Calculated properties

- Cr1 Ga2 (P6/mmm, no. 191): PBEsol+SOC magnetization M 0.92 μB/atom
- Al1 Cu1 (R-3m, no. 166): N12 enthalpy of formation -0.10 eV per atom [experiment: Al1 Cu1 (η2, C2/m): formation enthalpy -39.9 kJ/mol]
- C₄H₁₀NO₅Re (Pca2₁, no. 29), at 2 GPa: r2SCAN theoretical band gap 4.04 eV
- As1 Pu1 Te1 (P4/nmm, no. 129): PBEsol density of states N(E) averaged over approximately EF ± 0.2 eV 2.411 states/eV per atom, spin polarisation of the electronic states near the Fermi level 90.53 %, maximum site-projected spin moment 4.683 μB
- MnLa2C2 (I4/mmm): PBEsol density of states N(E) averaged over approximately EF ± 0.2 eV 0.718 states/eV per atom, spin polarisation of the electronic states near the Fermi level -22.69 %, maximum site-projected spin moment 1.778 μB
- B3 N2 P1 (Fmm2, no. 42), at 2 GPa: r²SCAN+D3(BJ) theoretical lowest direct band-gap energy E_dir 0.558 eV
- Al3 Ti2 W1 (Amm2, no. 38): TASK theoretical band gap 0.00 eV
- Al7 Cu2 Pt5 (Cmmm, no. 65), (001) plane strained biaxially by -0.8%: PET-OMat-S (machine-learned potential) volume 14.3 Å³ per atom